## MoNi4(110) (space group No. 87), 12.2 Å slab
DFT (PBE) results
electronic DOS in a window of about ±0.2 eV centered on the Fermi energy: 1.192 states/eV per atom

## TiTaNbMo3(010) (space group No. 35), 6.8 Å slab
r2SCAN+rVV10 results
electronic DOS in a window of about ±0.2 eV centered on the Fermi energy: 1.104 states/eV per atom

## Fe2Si(001) (space group No. 139), 8.8 Å slab
DFT (LDA) results
electronic DOS in a window of about ±0.2 eV centered on the Fermi energy: 1.072 states/eV per atom
spin polarisation of the electronic states near the Fermi level: -40.09 %
maximum site-projected spin moment: 2.258 μ_B

## TaSi2, (0001) slab, ~11 Å thick, outermost Ta replaced by Ti
r2SCAN+SOC results
electronic DOS in a window of about ±0.2 eV centered on the Fermi energy: 0.681 states/eV per atom

## NbW (space group Cmmm), (100) surface, 4.8 Å film
DFT (PBEsol) results
electronic DOS in a window of about ±0.2 eV centered on the Fermi energy: 1.402 states/eV per atom

## orthorhombic PtSi
optB88-vdW results
electronic DOS in a window of about ±0.2 eV centered on the Fermi energy: 0.230 states/eV per atom

## TiCr2Si6(001) (space group No. 21), 19.0 Å slab
rVV10 results
remark: doubtful
electronic DOS in a window of about ±0.2 eV centered on the Fermi energy: 0.609 states/eV per atom

## NbV, (010) slab, parent-cubic {110} orientation, thickness of about 14 Å, with replacement of the outermost vanadium by tungsten
DFT (PBEsol) results
electronic DOS in a window of about ±0.2 eV centered on the Fermi energy: 1.248 states/eV per atom

## CoPtCu (space group P3m1), (11-20) surface, 5.3 Å film
DFT (r2SCAN) results
electronic DOS in a window of about ±0.2 eV centered on the Fermi energy: 0.607 states/eV per atom
spin polarisation of the electronic states near the Fermi level: -39.16 %
maximum site-projected spin moment: 2.095 μ_B

## Zr2Si (space group No. 140)
DFT (LDA) results
electronic DOS in a window of about ±0.2 eV centered on the Fermi energy: 0.544 states/eV per atom

## delta′-Ti2N (space group I41/amd), (001) surface, 6.6 Å film
DFT (PBEsol) results
electronic DOS in a window of about ±0.2 eV centered on the Fermi energy: 0.699 states/eV per atom

## Au3Cd(111) (space group No. 221), 4.9 Å slab
WC results
remark: doubtful
electronic DOS in a window of about ±0.2 eV centered on the Fermi energy: 0.533 states/eV per atom

## PdTeSe (space group No. 12)
DFT (PBE) results
electronic DOS in a window of about ±0.2 eV centered on the Fermi energy: 0.460 states/eV per atom

## ZrTiSi2 (space group Pmn21), (100) surface, 5.5 Å film
DFT (LDA) results
electronic DOS in a window of about ±0.2 eV centered on the Fermi energy: 0.567 states/eV per atom

## YTaSe6 (space group No. 6), 2D slab, 1 monolayer
DFT (LDA) results
electronic DOS in a window of about ±0.2 eV centered on the Fermi energy: 0.231 states/eV per atom

## Nb2WMo3 (space group Cmm2), (010) surface, 9.0 Å film
AM05 results
electronic DOS in a window of about ±0.2 eV centered on the Fermi energy: 0.792 states/eV per atom